Calculated properties

## the reaction TiF3* → TiF2* + F* on Si-terminated C49-TiSi2(021) (axes a < c < b)
harmonic transition-state theory on optB88-vdW//rev-vdW-DF2 results
remark: the same calculation in rev-vdW-DF2 missed its lab check on barriers; the surface itself rearranges
log₁₀ of the forward rate constant kf (s⁻¹) at 200 °C: 5.2
log₁₀ of the forward rate constant kf (s⁻¹) at 300 °C: 6.6
log₁₀ of the forward rate constant kf (s⁻¹) at 400 °C: 7.5
common logarithm of the rate constant of the back reaction in s⁻¹ per site, at 300 °C and unit coverages: 8.6

## cleavage of hydrogen from surface-bound NH2, with NH and H both staying adsorbed, on Al3Ti(110) terminated by aluminum
optB88-vdW//rev-vdW-DF2 results
remark: not checked against measurements
ΔrE for separately adsorbed species: -0.22 eV

## gaseous Mo(C2H4)(CO)3, name: tricarbonyl(ethylene)molybdenum
ωB97M-V//ωB97X-D3(BJ) results
C(2p) character of the attached electron's orbital at the anion's equilibrium geometry: 50 %
Mo(4d) character of the attached electron's orbital at the anion's equilibrium geometry: 25 %
O(2p) character of the attached electron's orbital at the anion's equilibrium geometry: 12 %
contribution from outside the free atoms' occupied shells to the extra electron's orbital in the optimised anion: 6 %
r_rms of the extra electron's orbital in the relaxed anion: 2.2 Å

## amorphous Si3N4 with 4.3 NH2 and 4.3 NH per nm², reaction W(CO)6 → WC6O6* (in which the surface's Si-N bond parts), 1.16 nm² cell
HSE06-D3(BJ)//r2SCAN+rVV10 results
remark: not checked against measurements; its edge-sharing tetrahedra may be unusually reactive; one patch of a glass that a learned potential made; the slab has a lower form
reaction energy with the products still adsorbed, referenced to the separated reactants: -1.21 eV

## Si dangling bond back-bonded to three C atoms near the interface of SiO2 on the polar faces of 4H-SiC (model 3), 0.6 Å into the 4H-SiC from interface 1, the Si face, (0001), of 4H-SiC against SiO2, total charge +1, reaction: Si-H → bare Si + H in a nearby bond
DFT-r2SCAN results
remark: one path at one site in one model; the bonds that change differ from those named; the same calculation in HSE06 missed its lab check
energy of the transition state relative to the final state: 0.97 eV

## amorphous SiOₓ with x = 1.75 (modelled as Si40O70), reaction Si-Si + H2O → Si-OH + H-Si of one molecule with one Si-Si bond, at one 2.32 Å bond picked for a low transition state and as typical, with the attacked Si bonded to 3 O and 1 Si, and the leaving Si to 3 O and 1 Si at angles of 103°, 111° and 119° to the bond
transition-state theory on r2SCAN+rVV10 results
remark: not checked against measurements; the glass is a bond-switching model; other bonds change too; no tunnelling or back reaction
log10 of the pre-exponential factor in s⁻¹ at 25 °C, including the zero-point contribution: 13.5
log10 of the reaction rate constant k in s⁻¹ at 400 °C, starting from the molecular precursor state beside the bond: -3.0
lg r at 400 °C (reaction frequency r per bond in s⁻¹, gas uptake equilibrated at 1 bar): -6.3
log10 of the pre-exponential factor in s⁻¹ at 400 °C, including the zero-point contribution: 12.3
log10 of the reaction rate constant k in s⁻¹ at 900 °C, starting from the molecular precursor state beside the bond: 3.2
lg r at 900 °C (reaction frequency r per bond in s⁻¹, gas uptake equilibrated at 1 bar): -1.4

## Heusler Ni2ZrIn, cell and coordinates from the r²SCAN meta-GGA
r2SCAN+SOC + Boltzmann transport with a constant mean free path results
remark: not checked against measurements
three-axis-averaged transverse orbital Δρ/ρ(0) at Bℓ = 100 T nm (ℓ the mean free path): 1.5 %
three-axis-averaged transverse orbital Δρ/ρ(0) at Bℓ = 1000 T nm (ℓ the mean free path): 43 %
orbital Δρ/ρ (B ∥ I, three-axis average, Bℓ = 100 T nm): 1.0 %
orbital Δρ/ρ (B ∥ I, three-axis average, Bℓ = 1000 T nm): 17 %

## non-crystalline In–Ga–Zn oxide with [In]:[Ga]:[Zn] = 1:1:2, In atom (bonded to 6 O; 3.74 Å from the defect) at an O vacancy (charge +2; the missing O was bonded to 1 In, 1 Ga and 2 Zn; nearest metals Zn at 2.4 Å, Zn at 2.4 Å, Ga at 2.6 Å, Zn at 3.3 Å and Ga at 3.4 Å)
DFT-r2SCAN results
remark: not checked against measurements; a learned potential made the glass; includes a lasting rearrangement of the glass; without the cell's charged background, about 0.2 eV higher per unit of positive charge; with the core hole its sign may differ
initial-state chemical shift of the In 1s binding energy from its mean in the defect-free film: -0.27 eV
ΔEB(In 1s, initial state) with respect to the same site in the defect-free cell: -0.02 eV

## gaseous Al(vinyl), name: vinylaluminium
binary-encounter-Bethe (BEB) theory on Hartree-Fock orbitals with an ωB97M-V threshold results
remark: not checked against measurements
total ionization cross section at an incident electron energy of 50 eV: 8.85 Å²
total ionization cross section at an incident electron energy of 70 eV: 8.79 Å²
total ionization cross section at an incident electron energy of 100 eV: 8.13 Å²
total ionization cross section at an incident electron energy of 200 eV: 6.02 Å²
total ionization cross section at an incident electron energy of 500 eV: 3.36 Å²
total ionization cross section at an incident electron energy of 1000 eV: 2.00 Å²

## amorphous HfO2 with 6.7 OH per nm², reaction [C4H9S]* + HfI4 → I* + [C4H9S]HfI3 at a full inhibitor layer of butanethiol (bound by BuSH + OH* → C4H9S* + H2O; 3.3 per nm²), less one molecule per cell,, 1.19 nm² cell
HSE06-D3(BJ)//r2SCAN+rVV10 results
remark: not checked against measurements; one patch of a glass that a learned potential made
overall reaction energy, separated reactants to separated products: 0.23 eV

## C (space group Fd-3m), Mg on C's site next to interstitial H, charge +1, Cs but nearly C3v symmetry
DFT-r2SCAN results
hydrogen–carbon bond distance in the defect center: 1.015 Å
net spin magnetic moment: 2 Bohr magnetons

## dinickel silicide (space group #62), (110) facet, outer planes as cut: Ni/Ni/Ni/Ni at depths of 0.0/0.4/0.6/1.0 Å, axes: 5.0 × 3.7 × 7.0 Å
optB88-vdW//rev-vdW-DF2 results
remark: not checked against measurements
γ_surf (at mid-range chemical potentials): 2.40 J/m²

## Al substituting for Cu at the coincidence interface of Al-terminated θ-CuAl2(001) with Ti(0001), 1.08 nm² per antisite atom, 3:15 coincidence of surface unit cells, 15° in-plane rotation, strain in Ti of 0.1% and -3.6%
DFT-r2SCAN results
remark: this method missed its lab check; an idealized interface, with no sites tried inside the Ti; the partner has distorted; the host has moments that may be an artifact; the interface was relaxed in a higher electronic state; the conductor would break within itself first
Rice–Wang ΔW per antisite atom segregated to the CuAl2 fracture surface (negative if embrittling): 0.32 eV
antisite-induced change in the work of separation per area, CuAl2 fracture surface: 0.05 J/m²

## a-SiO2 with OH coverage of 4.1 nm⁻², adsorbed product of the step O-H* + (O)2Si(SiCl3)Cl* → (O)3Si(SiCl3)* + HCl (earlier: Si2Cl6 binds at O-H and loses Cl as HCl, then the grafted group loses Cl as HCl to another O-H; SiCl3 = trichlorosilyl), adsorbed at an areal density of 0.69/nm²
r2SCAN on r2SCAN+rVV10 geometries results
remark: one small patch, and a learned potential made the glass; the surface is metastable, as it has a lower form; the product may have lower forms
vacuum-level shift upon adsorption (vs. the adsorbate-free surface): 0.16 eV

## lone chromium atom on a free-standing one-layer 1T-PtS2 membrane with one missing S atom in the top face
RPBE on r2SCAN+rVV10 geometries results
remark: the same calculation in r2SCAN+rVV10 missed its lab check
saddle-point energy for permeation relative to the free atom: -0.56 eV
relative energy of the pass-through transition state (zero: adatom on pristine sheet): 0.78 eV

## wurtzite ZnO (space group P63mc), P on O's site, charge -1, no free-carrier scattering, 1e20 defects/cm³, averaged over directions
HSE06 (partly with r2SCAN force constants) + T-matrix and Boltzmann transport results
remark: the same calculation in r2SCAN missed its lab check on dopants that give free carriers; the defect's scattering is probably a little low; the change in the bonds probably reaches beyond the atoms calculated
kL (T = 300 K, boundary scattering length 20 nm): 9.20 W m⁻¹ K⁻¹
kL (T = 300 K, boundary scattering length 100 nm): 16.6 W m⁻¹ K⁻¹
kL (T = 300 K, boundary scattering length 1000 nm): 26.4 W m⁻¹ K⁻¹

## TiBr4* + AlCl2* -> AlBrCl2* + TiBr3* on γ-TiAl(110) with Al termination
optB88-vdW//rev-vdW-DF2 results
remark: this method puts whole depositions too far uphill
ΔrE for separately adsorbed species: 0.15 eV

## bare Ru(0001) surface, ordered monolayer of the sulfonic acid C18H38O3S (R-SO3H → RSO3* + ½ H2, R = octadecyl)
r2SCAN+rVV10 on rev-vdW-DF2 geometries results
remark: not checked against measurements; a small difference, which magnifies errors
grafting energy per additional molecule between grafting densities of 3.17 and 3.97 nm⁻² (negative = favourable): -4.0 eV
grafting energy per additional molecule between grafting densities of 3.97 and 4.54 nm⁻² (negative = favourable): -4.1 eV

## self-trapped holes (a peroxide at charge +2) in amorphous Ga-Zn oxide (Ga:Zn = 5:1), on atoms within a few Å of an O site at the top of the valence band, originally bonded to Ga at 1.83 Å, Ga at 1.84 Å, Zn at 2.01 Å
DFT-r2SCAN results
remark: a learned potential made the glass; not checked against measurements, and a related check on crystals missed; one site in one model
transition level ε(2+/0) measured down from the CBM: 2.38 eV
transition level ε(2+/0) measured from the VBM: 0.00 eV

## amorphous Al2O3 with 7.2×10¹⁴ OH/cm², Mo(CO)6 adsorbed on a full inhibitor layer of acetic acid (bound by AcOH + OH* → C2H3O2* + H2O; 5.4 per nm²), less one molecule per cell,, 1.11 nm² surface unit cell, gas-phase pressure of 10 Pa
transition-state theory on ωB97M-V//r2SCAN+rVV10 results
remark: not checked against measurements; one patch of a glass that a learned potential made; the reference layer relaxed to a lower form; the slab has a lower form; with estimated vibrations
log₁₀ of the equilibrium fractional surface coverage of the undissociated molecule at 250 °C, reactions excluded: -5.7

## gaseous NbCl4⁻, triplet, anion of: niobium tetrachloride
B2GP-PLYP-D3(BJ)//ωB97X-D3(BJ) results
remark: the singlet is spin-contaminated, so the true gap is probably about twice this
singlet energy relative to the triplet (without ZPE): 0.37 eV

## non-crystalline In–Ga–Zn oxide with [In]:[Ga]:[Zn] = 1:2:1, O atom (bonded to 2 In and 1 Zn; 2.87 Å from the defect) at interstitial H (charge -1; as H on metal; nearest metals Zn at 1.7 Å, Ga at 1.9 Å, Zn at 2.6 Å, Ga at 2.9 Å and In at 3.0 Å)
DFT-r2SCAN results
remark: such values missed their lab check; a learned potential made the glass; usually not the lowest form at this charge; includes a lasting rearrangement of the glass
C_Q(¹⁷O): 5.52 MHz
ηQ: 0.45

## surface reaction cyclo[CH(SiH2)CHCHCHCH]* → cyclo[CH(SiH)CHCHCHCH]* + H* over the Si-terminated (111) plane of CoSi2
harmonic transition-state theory on RPBE//rev-vdW-DF2 results
log₁₀ of the forward rate constant kf (s⁻¹) at 200 °C: 13.0
log₁₀ of the forward rate constant kf (s⁻¹) at 300 °C: 13.1
log₁₀ of the forward rate constant kf (s⁻¹) at 400 °C: 13.1
common logarithm of the rate constant of the back reaction in s⁻¹ per site, at 300 °C and unit coverages: 6.4

## gaseous YH(vinyl)2⁺, doublet, rearranged, cation of: hydridodivinylyttrium
ωB97X-D3(BJ) results
zero-point energy correction: 2.491 eV